Sr4Mg3 (space group Cmmm, No. 65); r²SCAN+rVV10; D(E) averaged from about 0.4 eV below to about 0.4 eV above E_F 1.020 states/eV per atom
AuNbS3 (space group P21/m, No. 11), substitutional Sn on the Nb site, 1/6 substitution; rVV10; D(E) averaged from about 0.4 eV below to about 0.4 eV above E_F 0.323 states/eV per atom
Mg4YCu (space group Cmmm, No. 65); DFT-LDA; D(E) averaged from about 0.4 eV below to about 0.4 eV above E_F 0.507 states/eV per atom
Ca3Au4Sn (space group R-3m, No. 166); MS0; D(E) averaged from about 0.4 eV below to about 0.4 eV above E_F 0.376 states/eV per atom
Sc6Ru6ZnGa17 (space group Fm-3m, No. 225); r2SCAN meta-GGA; D(E) averaged from about 0.4 eV below to about 0.4 eV above E_F 0.346 states/eV per atom
Mg3AlB8 (space group P6/mmm, No. 191), neutral Al-on-Mg antisite defect (site 1 of 2), supercell of 48 atoms; SOGGA; D(E) averaged from about 0.4 eV below to about 0.4 eV above E_F 0.175 states/eV per atom
Ru3PtPd2Si3 (space group Pm, No. 6), substitutional Pb on the Pt site, 1/4 substitution; r2SCAN meta-GGA; D(E) averaged from about 0.4 eV below to about 0.4 eV above E_F 0.646 states/eV per atom
La2BiO2 (space group I4/mmm, No. 139), substitutional Hf on the Bi site, 11.1% Hf-doped; HSE06 hybrid DFT; D(E) averaged from about 0.4 eV below to about 0.4 eV above E_F 0.173 states/eV per atom
TaMo3Se2S4Te2 (space group Cm, No. 8); rev-vdW-DF2; D(E) averaged from about 0.4 eV below to about 0.4 eV above E_F 0.305 states/eV per atom
Ru3NiAl4 (space group Pmmm); optB88-vdW; D(E) averaged from about 0.4 eV below to about 0.4 eV above E_F 0.547 states/eV per atom
PdSi2P3 (space group Imm2, No. 44), neutral Si interstitial, supercell of 30 atoms; optB88-vdW (remark: doubtful: the average over energy may be far from the value at the Fermi level itself, and can even change the other way); D(E) averaged from about 0.4 eV below to about 0.4 eV above E_F 0.162 states/eV per atom
Sr2ZnGa2 (space group C2/m, No. 12); HSE06 hybrid DFT; D(E) averaged from about 0.4 eV below to about 0.4 eV above E_F 0.492 states/eV per atom